Simulation summary

Zr7O8N4 [P-1] / GW (G0W0 from r2SCAN) / calculated least direct gap: 4.38 eV / quasiparticle weight at valence top: 0.77 / quasiparticle weight at conduction bottom: 0.80 / calculated band gap with spin-orbit coupling: 4.09 eV / calculated least direct gap with spin-orbit coupling: 4.38 eV